## junction between Ge0.5Si0.5 and Ge0.21875Si0.78125 on Si(001)
HSE06 + spin-orbit coupling results
conduction band offset (second layer relative to the first layer): -0.116 eV
valence band offset (first layer relative to the second layer): 0.291 eV
computed band gap E_g of the first layer: 0.781 eV
computed band gap E_g of the second layer: 0.956 eV

## MgCu2 (100) [Fd-3m]/NaCl (100) [Fm-3m]
r²SCAN+rVV10 results
remark: this method failed a lab check: work of separation
work of separation (WoS): 0.355 J m⁻²

## I41/amd YSi2(001) on Fm-3m CaS(100)
r²SCAN+rVV10 results
minimum atom–atom distance between film and substrate: 2.82 Å
dipole-induced potential shift at the interface: 1.68 eV

## rhombohedral calcium bismuth oxide Ca4Bi2O9 (space group R32)
r²SCAN results
D_calc: 5.35 g/cm3
energy above the lowest-energy combination of other phases: 40 meV per atom
crystal binding energy relative to isolated atoms: 4.78 eV per atom